Task: estimate the DFT (LDA) result for B2NP in R3m.
Answer: lowest optical phonon frequency at Γ (imaginary shown as negative) 300.1 cm-1

Q: What does PET-OMAD-S (machine-learned potential) give for Li2ClF in P4/mmm?
A: The lowest optical phonon frequency at Γ (imaginary shown as negative) is -261.4 cm-1.

Task: estimate the DFT-PBE result for LaAgAl3 in I4mm (with the lattice vectors of LaCuAl3).
Answer: lowest optical phonon frequency at Γ (imaginary shown as negative) 95.05 cm-1

Q: What does PET-MAD-S 1.6 (machine-learned potential) give for CsSnI2Br perovskite in P4/mmm (uniaxial [100] strain of -1.5%)?
A: The lowest optical phonon frequency at Γ (imaginary shown as negative) is 12.22 cm-1.

Q: What does DFT (LDA) give for ZnO (under uniaxial strain of +2.4% in the [0001] direction, other dimensions fixed)?
A: The lowest optical phonon frequency at Γ (imaginary shown as negative) is 91.82 cm-1.

Task: estimate the PBEsol+D3 result for Hg2SSe in P-4m2 (+1% biaxial strain in the (001) plane).
Answer: lowest optical phonon frequency at Γ (imaginary shown as negative) 22.36 cm-1

Q: What does PET-MAD-S 1.6 (machine-learned potential) give for Na2CuBiF6 in P4/mmm?
A: The lowest optical phonon frequency at Γ (imaginary shown as negative) is -106.6 cm-1.

Q: What does DFT-PBE give for CsRbClI in R3m?
A: The lowest optical phonon frequency at Γ (imaginary shown as negative) is 45.36 cm-1, the ⟨ε∞⟩ is 2.561, the directionally averaged long-wavelength refractive index is 1.600 and the birefringence n∥ − n⊥ relative to the optic axis is -0.003.

Q: What does PET-OMat-S (machine-learned potential) give for KCdSb in P4/nmm (+3% biaxial strain in the (001) plane)?
A: The lowest optical phonon frequency at Γ (imaginary shown as negative) is 44.24 cm-1.

Q: What does MACE-MPA-0 (machine-learned potential) give for Be4TeS7 in F-43m?
A: The lowest optical phonon frequency at Γ (imaginary shown as negative) is -67.03 cm-1.

Q: What does PET-MAD-S 1.6 (machine-learned potential) give for Ru3Ga4 in C2/m?
A: The lowest optical phonon frequency at Γ (imaginary shown as negative) is 60.09 cm-1.

Q: What does DFT-PBEsol give for YLuSi2O7 in C2?
A: The lowest optical phonon frequency at Γ (imaginary shown as negative) is 100.3 cm-1.

Task: estimate the DFT-r2SCAN result for LaIn3 in Pm-3m.
Answer: lowest optical phonon frequency at Γ (imaginary shown as negative) 68.06 cm-1

Task: estimate the DFT-PBE result for orthorhombic perovskite NaTaO3 in Pnma (uniaxial [001] strain of -2%).
Answer: lowest optical phonon frequency at Γ (imaginary shown as negative) 48.32 cm-1, ⟨ε∞⟩ 5.284 and directionally averaged long-wavelength refractive index 2.299

Q: What does DFT-PBE give for Ta3Mo3N4 in P4mm (uniaxial [110] strain of +0.5%)?
A: The lowest optical phonon frequency at Γ (imaginary shown as negative) is 72.68 cm-1.

Task: estimate the DFT-PBE result for Sn2InTaO6 in P4/mmm.
Answer: lowest optical phonon frequency at Γ (imaginary shown as negative) -213.6 cm-1

Task: estimate the DFT-PBE result for BAl2N3 in P3m1.
Answer: lowest optical phonon frequency at Γ (imaginary shown as negative) 178.0 cm-1 and ⟨ε∞⟩ 4.813

Task: estimate the DFT-PBE result for TiCo2Hg in Fm-3m.
Answer: lowest optical phonon frequency at Γ (imaginary shown as negative) 183.5 cm-1

Q: What does DFT-PBEsol give for CuAu-ordered InGaSb2?
A: The lowest optical phonon frequency at Γ (imaginary shown as negative) is 41.80 cm-1.

Task: estimate the DFT-PBE result for Li3Pb in Fm-3m.
Answer: lowest optical phonon frequency at Γ (imaginary shown as negative) 190.8 cm-1

Task: estimate the PET-OMAD-S (machine-learned potential) result for ZrNb7N8 in Cmmm.
Answer: lowest optical phonon frequency at Γ (imaginary shown as negative) -225.7 cm-1

Task: estimate the SevenNet-l3i5 (machine-learned potential) result for Ge7Sn in P3m1.
Answer: lowest optical phonon frequency at Γ (imaginary shown as negative) 38.72 cm-1

Q: What does PET-OMat-S (machine-learned potential) give for CuGaSSe in Cc?
A: The lowest optical phonon frequency at Γ (imaginary shown as negative) is 66.56 cm-1.

Q: What does PET-OMat-S+D3(BJ) (machine-learned potential) give for MgSnN2 in P3m1?
A: The lowest optical phonon frequency at Γ (imaginary shown as negative) is 127.6 cm-1.